Calculated properties

Crystal & Symmetry & Case & Theory & Remark & Result \\
\hline
Y2ScGa2 & P4/mbm & Gd substitutional on Y, 1/12 substitution & hybrid DFT (HSE06) & - & density of states within about 0.4 eV of the Fermi level 0.664 states/eV per atom; spin polarisation near the Fermi level -2.13 %; net spin moment of the cell 7.202 μB; largest spin moment on one atom 7.208 μB \\
Pd5Ni7 & - & (100) surface slab, ~12 Å slab cut parallel to {10-12} of the hexagonal parent structure, with Ge occupying the outermost Pd sites & DFT (PBEsol) & - & density of states within about 0.2 eV of the Fermi level 1.554 states/eV per atom; spin polarisation near the Fermi level -68.18 %; largest spin moment on one atom 0.783 μB \\
V4GaGe & P4/mmm & - & HISS & - & density of states within about 0.2 eV of the Fermi level 0.366 states/eV per atom \\
Ba4MgZn3Ge4 & Imm2 & - & SevenNet-0 (machine-learned potential) & - & transverse speed of sound in a polycrystal 1.577 km/s; elastic Debye temperature 171.1 K \\
Ba5Ga5Si & P-6m2 & Sn substituting for Si, 1 in 4 & DFT (PBEsol) & - & substitution energy -1.08 eV \\
MnFe4Al3 & P4/mmm & (110) surface, 6.0 Å film & PET-OMat-S (machine-learned potential) & - & surface energy 2.14 J/m² \\
Sr2CuO2Cl2 & I4/mmm & neutral Cl-site vacancy, 35-atom simulation cell & HISS & - & density of states within about 0.4 eV of the Fermi level 0.074 states/eV per atom \\
Sc5AlN6 (010) surface & Cmmm & 6.6-Å-thick slab & hybrid DFT (HSE06) & - & ionization energy 3.77 eV \\
InRhBr6 & C2 & - & rev-vdW-DF2 & doubtful & hole mass (harmonic mean over directions) 1.838 m_e \\
Pd2AuBi & - & (110) film, about 9 Å thick, with Ag for the outermost Au & DFT (PBEsol) & - & work function 4.54 eV \\
VCo2Ni & R-3m & - & DFT (PBEsol) & - & density of states within about 0.4 eV of the Fermi level 0.855 states/eV per atom; spin polarisation near the Fermi level -13.18 %; largest spin moment on one atom 0.361 μB \\
SrPb2F6 (001) surface & Immm & 12.4-Å-thick slab & DFT (LDA) & - & ionization energy 6.32 eV \\